First-principles data

PBEsol+DMFT gives the Fe-Ir-Pt compound Fe₂Ir₄Pt₃ [C2/m] (remark: not the ground state) a largest persistent d-electron local moment in the paramagnet of 2.147 μ_B and a maximum instantaneous local moment of a d shell of 2.556 μ_B.

PBEsol+DMFT predicts that Nb₂Co₄Si₃ (niobium cobalt silicide) [P3̄m1] has a largest persistent d-electron local moment in the paramagnet of 0.193 μ_B, a maximum instantaneous local moment of a d shell of 1.700 μ_B and an effective mass enhancement of 1.308.

PBEsol+DMFT predicts that MoTlBr₆ (molybdenum thallium bromide) [Fm3̄m] has a largest persistent d-electron local moment in the paramagnet of 0.984 μ_B, a maximum instantaneous local moment of a d shell of 1.867 μ_B and an effective mass enhancement of 1.705.

PBEsol+DMFT gives the Ni-Mn-Fe compound Ni₆Mn₅Fe [C2/m] a largest persistent d-electron local moment in the paramagnet of 2.551 μ_B and a maximum instantaneous local moment of a d shell of 3.020 μ_B.

PBEsol+DMFT predicts that RuWO₅ (ruthenium tungsten oxide) [C2/c] (with the lattice vectors of TaWO₅) has a largest persistent d-electron local moment in the paramagnet of 1.447 μ_B and a maximum instantaneous local moment of a d shell of 1.950 μ_B.

PBEsol+DMFT gives the Mn-Sn-Pb compound Mn₂SnPb₃ [Fmm2] (+1.2% (001) biaxial strain) a largest persistent d-electron local moment in the paramagnet of 3.240 μ_B and a maximum instantaneous local moment of a d shell of 3.447 μ_B.

PBEsol+DMFT gives Mn₃Si₂Te₆ [P3̄1c] (under an applied pressure of 1.5 GPa) (remark: not the ground state) a largest persistent d-electron local moment in the paramagnet of 3.893 μ_B and a maximum instantaneous local moment of a d shell of 3.984 μ_B.

PBEsol+DMFT gives CaFeIrGe₂ (calcium iron iridium germanide) [F222] (F222 ordering) a largest persistent d-electron local moment in the paramagnet of 1.388 μ_B, a maximum instantaneous local moment of a d shell of 2.125 μ_B and an effective mass enhancement of 2.284.

PBEsol+DMFT predicts that Mn₂IrCo₂PdGa₂ [P4mm] has a largest persistent d-electron local moment in the paramagnet of 3.765 μ_B and a maximum instantaneous local moment of a d shell of 3.889 μ_B.

PBEsol+DMFT gives TiTaSe₄ (titanium tantalum selenide) [C2/m] a largest persistent d-electron local moment in the paramagnet of 0.157 μ_B, a maximum instantaneous local moment of a d shell of 1.512 μ_B and an effective mass enhancement of 1.091.

PBEsol+DMFT predicts that Mn4FePtCo4 [P4mm] has a largest persistent d-electron local moment in the paramagnet of 3.354 μ_B and a maximum instantaneous local moment of a d shell of 3.560 μ_B.

PBEsol+DMFT gives the Ta-Rh compound TaRh [P4/nmm] a largest persistent d-electron local moment in the paramagnet of 0.085 μ_B, a maximum instantaneous local moment of a d shell of 1.244 μ_B and an effective mass enhancement of 1.071.